{"compound": "TaV2Si6", "space_group": "C222", "system": "at 5 GPa", "method": "DFT (r2SCAN)", "D(E) averaged from about 0.2 eV below to about 0.2 eV above E_F [states/eV per atom]": 0.439}